First-principles data

r²SCAN+rVV10 run on molybdenum (110) surface with an ordered (2×1) oxygen adlayer in three-fold hollows at half-monolayer coverage, reaction MoO2Cl2 → MoO2Cl* + Cl* at a full inhibitor layer of aniline (bound by aniline → C6H6N* + ½ H2; 3.9 per nm²), less one molecule per cell,, A = 1.82 nm² per cell (remark: not checked against measurements; the inhibitors move aside, over an unknown barrier) finished: ΔE_rxn (separated reactants → adsorbed products) = -1.63 eV